Calculated properties

ordered Cs2NaP0.5As0.5 in P-6m2 by TM (remark: doubtful: it includes the strain energy of another functional's geometry) -> formation energy per atom -0.3 eV per atom